Calculated properties

[r2SCAN meta-GGA] Na2MnSnS4 (sodium manganese tin sulfide) (I-4, tetragonal), (123)-oriented surface (remark: may be polar): specific surface energy = 0.53 J/m^2
[r2SCAN+rVV10] RbMgI3 (P63/mmc), (11-20) surface: specific surface energy = 0.18 J/m^2
[r2SCAN meta-GGA] Sc2Ni2Si3 (scandium nickel silicide) (Cmcm, orthorhombic), (041)-oriented surface, spin polarization neglected: specific surface energy = 1.72 J/m^2
[r2SCAN meta-GGA] CaPbAl4O8 (calcium lead aluminum oxide) (Imm2, orthorhombic), (011)-oriented surface: specific surface energy = 1.39 J/m^2
[r2SCAN meta-GGA] Ti6GeN(01-12) surface (R-3m, rhombohedral): specific surface energy = 2.20 J/m^2
[r2SCAN+rVV10] AgTe3 (silver telluride) (Im-3m, cubic), (310)-oriented surface (remark: perhaps lowered by a distortion): specific surface energy = 0.39 J/m^2
[r2SCAN meta-GGA] Sc-Au-Sn compound Sc2Au2Sn (P4/mbm, tetragonal), (110)-oriented surface: specific surface energy = 1.25 J/m^2
[r2SCAN meta-GGA] Au3PSe4 (P-3m1), (0001) surface: specific surface energy = 0.02 J/m^2
[r2SCAN+rVV10] Tl2S3 (Cmc21), (011) surface: specific surface energy = 0.32 J/m^2
[r2SCAN meta-GGA] Zr5Sn4 (P63/mcm), (11-22) surface: specific surface energy = 1.37 J/m^2
[r2SCAN meta-GGA] CuRh2O4 (I41/amd), (102) surface: specific surface energy = 1.48 J/m^2
[r2SCAN meta-GGA] NaScTe2 (sodium scandium telluride) (R-3m, rhombohedral), (0001)-oriented surface: specific surface energy = 0.43 J/m^2
[r2SCAN meta-GGA] CrAl3 (I4/mmm), (213) surface: specific surface energy = 1.60 J/m^2
[r2SCAN meta-GGA] Mn-Fe-Co compound MnFe2Co3 (P4/mmm, tetragonal), (111)-oriented surface: specific surface energy = 2.89 J/m^2
[r2SCAN meta-GGA] Fe-Ir compound Fe2Ir3 (I4/mmm, tetragonal), (001)-oriented surface: specific surface energy = 2.88 J/m^2
[r2SCAN+rVV10] (HI)(I2) (P2_1/c, monoclinic), (101)-oriented surface: specific surface energy = 0.10 J/m^2
[r2SCAN meta-GGA] Ni-Pd compound NiPd (R-3m, rhombohedral), (02-21)-oriented surface: specific surface energy = 1.80 J/m^2
[r2SCAN meta-GGA] tetragonal CaTiO3 perovskite(310) surface: specific surface energy = 1.27 J/m^2
[r2SCAN meta-GGA] Tb-Fe-Al compound TbFe4Al8 (I4/mmm, tetragonal), (111)-oriented surface: specific surface energy = 1.79 J/m^2
[r2SCAN meta-GGA] Ce-Cu-In compound CeCuIn (P-62m, hexagonal), (10-11)-oriented surface: specific surface energy = 1.13 J/m^2
[r2SCAN+rVV10] P2Cl4(011) surface (P2_1/c, monoclinic): specific surface energy = 0.11 J/m^2
[r2SCAN meta-GGA] Cs2LiSbCl6(331) surface (Fm-3m, cubic): specific surface energy = 0.19 J/m^2
[r2SCAN meta-GGA] Mn-Fe-Sn compound MnFeSn4 (I422, tetragonal), (312)-oriented surface: specific surface energy = 0.80 J/m^2
[r2SCAN meta-GGA] Gd2Ni8P (gadolinium nickel phosphide) (Amm2, orthorhombic), (131)-oriented surface: specific surface energy = 1.85 J/m^2
[r2SCAN meta-GGA] KBi5S8 (potassium bismuth sulfide) (Cm, monoclinic), (20-1)-oriented surface: specific surface energy = 0.18 J/m^2
[r2SCAN meta-GGA] La-Tl compound La3Tl (Pm-3m, cubic), (110)-oriented surface: specific surface energy = 0.93 J/m^2
[r2SCAN+rVV10] Li2HfSe3 (lithium hafnium selenide) (C2/m, monoclinic), (001)-oriented surface: specific surface energy = 0.50 J/m^2
[r2SCAN meta-GGA] ScFe4Al8 (I4/mmm), (111) surface: specific surface energy = 1.84 J/m^2
[r2SCAN meta-GGA] Hf-Zn compound Hf2Zn3 (Cmcm, orthorhombic), (100)-oriented surface: specific surface energy = 1.89 J/m^2
[r2SCAN+rVV10] AgCu2SbTe4 (I-4), (116) surface: specific surface energy = 0.44 J/m^2
[r2SCAN meta-GGA] MnTi3Se6 (manganese titanium selenide) (R-3, rhombohedral), (2-1-13)-oriented surface: specific surface energy = 0.38 J/m^2
[r2SCAN+U] YMoO3 (yttrium molybdenum oxide) (Pnma, orthorhombic), (010)-oriented surface (remark: may be polar): specific surface energy = 1.90 J/m^2